Calculated properties

- Na₂LiSb (P6₃/mmc, no. 194), gap: HSE06, wavelength: 760, thickness: 500: an independent-particle absorption spectrum (r2SCAN, shifted to HSE06's gap) (remark: on HSE06's gap) absorption coefficient at 760 nm 1.64 per μm, limiting solar efficiency of a film 500 nm thick 28.5 %